compound, symmetry, case, functional, remark, result
tetragonal MgGa2Se4, P-42m, -, HSE06, -, mean atomic volume 25.5 Å³ per atom
cubic PbTiS3, Pm-3m, -, SCAN, -, calculated bandgap energy 0.00 eV
triclinic Ag2AlFeCl6I2, P1, "superlattice, 2/2 stacking", PBEsol, -, formation energy -0.84 eV atom⁻¹
cubic AuSn2, Fm-3m, -, vdW-DF3-opt2, -, DOS within ~0.4 eV of EF 0.519 states/eV per atom
cubic LaMn2, Fd-3m, -, PET-OMat-S (machine-learned potential), not the ground state, isotropic Poisson ratio (VRH) 0.178; aggregate compressional wave velocity VP 3.383 km/s; polycrystalline transverse sound velocity 2.118 km/s; ΘD (elastic) 266.9 K
tetragonal HfInN2, P4/mmm, "superlattice, 1/1 stacking", r2SCAN, -, DOS within ~0.4 eV of EF 0.266 states/eV per atom
wurtzite MgSe, -, -, HSE06, -, reciprocal of the direction-averaged inverse hole effective mass 0.585 mₑ
monoclinic AgAuP2O4, Pm, "superlattice, 1/1 stacking", rev-vdW-DF2, -, mean atomic volume 15.3 Å³ per atom
Ge4SPoTe2, Fmm2, -, PBEsol, -, formation energy -0.07 eV atom⁻¹
CrW3, Immm, -, r2SCAN, -, DOS within ~0.4 eV of EF 0.510 states/eV per atom
tetragonal Ti2Pt, I4/mmm, -, PET-OMat-S (machine-learned potential), -, bulk modulus 152 GPa
PdSe2, Pa-3, -, PET-OMAD-S (machine-learned potential), -, formation energy -0.30 eV atom⁻¹